{"compound": "tetragonal NbScGe", "space_group": "P4/nmm", "method": "DFT (r2SCAN)", "incompressibility [GPa]": 120}
{"compound": "wolframite-type MoZnO4 (010) surface", "method": "r2SCAN+rVV10", "semilocal EA [eV]": 4.79, "IE (semilocal DFT) [eV]": 7.29}
{"compound": "orthorhombic ZrO2 (110) surface", "space_group": "Pca21", "method": "r2SCAN+rVV10", "E_surf [J/m2]": 1.88, "observed": "ZrO2 (amorphous): mean surface energy 0.7 J/m² (surface enthalpy, derived from experimental data)"}
{"compound": "triclinic ReHg3Mg8S12 (101) surface", "space_group": "P1", "method": "DFT (r2SCAN)", "remark": "may be polar", "E_surf [J/m2]": 0.50}
{"compound": "orthorhombic Bi5Pd6Ca3", "space_group": "Immm", "method": "DFT (r2SCAN)", "E_form [eV per atom]": -0.60}
{"compound": "hexagonal InGdO3", "method": "DFT (r2SCAN)", "remark": "the magnetic order is undecided", "total magnetic moment per atom [μB/atom]": 0.47}
{"compound": "Hf2Se3S3", "space_group": "Pm", "method": "r2SCAN+rVV10", "average volume per atom [Å³/atom]": 22.4}
{"compound": "cubic Mg3AgO4 (100) surface", "space_group": "Pm-3m", "method": "the study of a molecule's splitting in DFT (RPBE, on a path from the gas that only a learned potential relaxed)", "remark": "on the MgO side of (100)", "DFT-RPBE H2O dissociation barrier starting from the gas-phase molecule [eV]": 0.00}
{"compound": "cubic PdCo7Si16", "space_group": "Fm-3m", "method": "DFT (r2SCAN)", "E_form [eV per atom]": -0.38}
{"compound": "rhombohedral CoFe2Lu (0001) surface", "space_group": "R-3m", "method": "BEEF-vdW, on RPBE's structures", "adsorption energy ΔE_O calculated with the BEEF-vdW functional [eV]": -1.40, "adsorption energy ΔE_C calculated with the BEEF-vdW functional [eV]": 0.95, "E_ads(C) − E_ads(O) (BEEF-vdW) [eV]": 2.35}
{"compound": "Al2SbP", "space_group": "I-42d", "method": "the study of doping limits (r2SCAN, against HSE06's band edges)", "EC − EF at the n-type doping limit [eV]": -0.57, "p-type pinning energy relative to the VBM [eV]": -0.31}
{"compound": "rock-salt CrN", "space_group": "Fm-3m", "method": "r2SCAN+U", "total magnetic moment per atom [μB/atom]": 0.00}
{"compound": "CuAlSnS4", "space_group": "Imma", "method": "derived from HSE06, and from the study of doping limits (r2SCAN+rVV10, against HSE06's band edges)", "Fermi energy range ΔEF between the two doping limits [eV]": 1.00}
{"compound": "triclinic RuZn3Cd8Te12", "space_group": "P1", "method": "DFT (r2SCAN)", "E_form [eV per atom]": -0.44}
{"compound": "tetragonal Mn9Zn3O16 (001) surface", "space_group": "P-4m2", "method": "the study of adsorption in HSE06+D4 (starting from r2SCAN's structures)", "E_ads of OH (HSE06+D4) [eV]": 0.89}
{"compound": "Ba3Pd2Zn", "space_group": "Pnma", "method": "DFT (r2SCAN)", "average volume per atom [Å³/atom]": 32.7}